Task: estimate the rev-vdW-DF2//r2SCAN+rVV10 result for the reaction [C2H3O2]* + Ru(acac)3 → acac* + [C2H3O2]Ru(acac)2 (Ru(acac)3 = tris(acetylacetonato)ruthenium) at a full inhibitor layer of acetic acid (bound by AcOH + OH* → C2H3O2* + H2O; 0.7 per nm²) on SiOCH model surface of methylated a-SiO2 (2.8 Si-CH3/nm², 1.4 OH/nm²) (slab cell with a surface area of 1.45 nm²) (remark: not checked against measurements; a higher saddle may lie on the way; an unconfirmed saddle; crowded by its periodic images; one patch of a glass that a learned potential made; the slab may have a lower form).
Answer: activation barrier (from the adsorbed state) 2.46 eV

Q: What does ωB97X-D3(BJ) give for the oxidative addition Ir(CH2CHCH2)(CO)3(g) + NH3(g) → IrH(CH2CHCH2)(NH2)(CO)3(g)?
A: The Hirshfeld charge on the Ir in the product is 0.15 e.

Q: What does HSE06 give for Si4O5N2/Si(001) interface with a nearby oxygen vacancy (4.7 Å into the amorphous Si4O5N2 from interface 1, total charge 0, reaction: among the atoms of Si-Si + H2O, a step that breaks O-H and forms Si-H) (remark: one path at one site in one model; may include a change elsewhere in the stack; not checked against measurements)?
A: The energy of the initial state relative to the neutral site alone and H2O in the gas is 0.13 eV and the energy of the final state relative to the neutral site alone and H2O in the gas is -3.20 eV.

Task: estimate the r2SCAN+rVV10 result for a free-standing (111) film of 2 cation layers cut from brookite (Pbca) TiO2 (indexed on a 9.2 × 5.4 × 5.1 Å cell, bare) (remark: not checked against measurements).
Answer: surface stress along the cell's 7.47 Å edge (positive if tensile) 0.98 N/m, surface stress perpendicular to the cell's 7.47 Å edge (positive if tensile) 0.82 N/m and magnitude of the shear surface stress along the cell's 7.47 Å edge 0.30 N/m

Q: What does r2SCAN+rVV10 give for MoO2Cl2 adsorbed on a full inhibitor layer of bis(dimethylamino)dimethylsilane (bound by SiMe2(NMe2)2 → SiC4H12N* + C2H6N*; 1.1 per nm²), less one molecule per cell, on bare TiN(100) (1.78 nm² cell) (remark: its electronic state is in doubt)?
A: The shortest distance from the molecule's Mo to the surface's N is 2.04 Å, the shortest distance from the molecule's O to the surface's Ti is 1.91 Å, the height of the precursor's Mo above the undisturbed layer's top heavy atom is -1.0 Å and the net Bader charge of the adsorbed molecule is -1.73 e.

Q: What does ωB97M-V//r2SCAN+rVV10 give for the reaction Sn* + 4 F* + 4 SiCl4(g) → Sn vacancy + SnCl4(g) + 4 SiFCl3(g) at a top Sn atom (originally bonded to 5 O and 1 F) on fluorinated rutile SnO2(110), with 9.3 F per nm² (1.29 nm² cell) (remark: r2SCAN+rVV10 missed its lab check on which materials etch; sensitive to the slab's thickness; the last uptake includes an O atom's return to its site)?
A: The overall reaction energy per atom removed is 2.32 eV.

Q: What does r2SCAN+rVV10//rev-vdW-DF2 give for the elementary step CH3CO* + * → CH3C* + O* on Ir(111) (remark: not checked against measurements)?
A: The reaction energy (each species adsorbed separately) is -0.24 eV.

Q: What does harmonic transition-state theory on r2SCAN+rVV10//rev-vdW-DF2 give for loss of one H atom from adsorbed COOH to the surface, forming CO2* and H*, on Si-terminated NiSi2(111) (remark: the same calculation in rev-vdW-DF2 missed its lab check on barriers)?
A: The log10 of the forward rate constant in s⁻¹ (200 °C) is 4.4, the log10 of the forward rate constant in s⁻¹ (300 °C) is 5.7, the log10 of the forward rate constant in s⁻¹ (400 °C) is 6.5 and the log10 of the backward rate constant in s⁻¹ (300 °C, per site at unit coverages) is 3.3.